## hydroxylated anatase TiO₂(001) surface (4.7 terminal OH/nm²), surface Ti atom (bonded to 4 O, and to O of the adsorbate; 1.5 Å below the adsorbate-free surface's top heavy atom) beside the adsorbed product of the step OH* + EtOH → OEt* + H2O, at a coverage of 0.78/nm²
r²SCAN ΔSCF on r²SCAN+rVV10 geometries results
remark: the real surface's full reconstruction is left out; the product may have lower forms; less sure for a transition metal in a compound
core-level Ti 2p3/2 binding-energy shift (relative to the substrate's own line): -0.32 eV
initial-state part of the Ti 2p3/2 shift (relative to the substrate's own line): -0.58 eV
final-state (screening) part of the Ti 2p3/2 shift (relative to the substrate's own line): 0.26 eV